First-principles data

Calculations on the reaction O-H* + Ni(dmap)2 → O-Ni(dmap)* + Hdmap (Ni(dmap)2 = bis(1-dimethylamino-2-propoxo)nickel) on amorphous SiO$_{2}$ surface with an OH density of 4.1 nm⁻² (1.45 nm² of surface per supercell) with rev-vdW-DF2//r2SCAN+rVV10 (remark: r2SCAN+rVV10 missed its lab check on barriers; a spin crossing wasn't calculated; a structure isn't fully relaxed; an unconfirmed saddle; its electronic state is in doubt; one patch of a glass that a learned potential made; the path was followed in a higher electronic state; the slab has a lower form) yield an activation energy from the adsorbed state of 0.53 eV and a ΔE‡ relative to the separated reactants of -1.31 eV.
With rev-vdW-DF2//r2SCAN+rVV10, we obtain for the reaction [C2H5S]* + Ru(tmm)(CO)3 → [C2H5S]Ru(tmm)(CO)2* + CO (Ru(tmm)(CO)3 = tricarbonyl(trimethylenemethane)ruthenium) at a full inhibitor layer of diethyl disulfide (bound by Et2S2 → 2 C2H5S*; 2.8 per nm²) on clean TiN(100) (1.78 nm² of surface per supercell) (remark: not checked against measurements; a higher saddle may lie on the way; from a constrained structure, not a true saddle; its electronic state is in doubt) an activation energy from the adsorbed state of 2.71 eV.
With HSE06-D3(BJ)//r2SCAN+rVV10, we obtain for the reaction O-H* + InCp → O-In* + CpH (InCp = (cyclopentadienyl)indium) on amorphous HfO$_{2}$ surface with an OH density of 6.7 nm⁻² (1.19 nm² of surface per supercell) (remark: r2SCAN+rVV10 missed its lab check on barriers; one patch of a glass that a learned potential made) an activation energy from the adsorbed state of 0.94 eV and a ΔE‡ relative to the separated reactants of -0.08 eV.